Crystal  Symmetry  Case  Theory  Remark  Result
rock salt MgO  -  rhenium-for-magnesium substitution, N↑ − N↓ equivalent to 2 μB at q = +1 and 1 μB at q = 0  DD-r2SCAN  -  (+/0) donor level above the valence band 5.78 eV; donor ionization energy (+/0) 2.84 eV
rutile (O2Ti)  -  sodium-for-titanium substitution  r2SCAN with HSE06 band edges  the host's gap is unsure; the carriers probably lie mostly on the host's atoms  (+/-) transition level above the valence band 0.55 eV; (+/-) transition level below the conduction band 2.83 eV; (-/3-) transition level above the valence band 0.55 eV; (-/3-) transition level below the conduction band 2.82 eV
cubic AlP  -  strontium-for-aluminum substitution  DD-RSH-CAM  not converged with the cell's size; this method missed its lab check  (+/0) donor level above the valence band 0.56 eV; donor ionization energy (+/0) 1.93 eV
B-Nb2O5  C2/c  boron-for-oxygen substitution, Wyckoff position 8f, coordinated by 2 Nb at 1.94 Å on average  HSE06  a lower state may be missing; an unsure finite-size correction; the host's gap is unsure  (5+/4+) transition level above the valence band 3.26 eV; (5+/4+) transition level below the conduction band 0.82 eV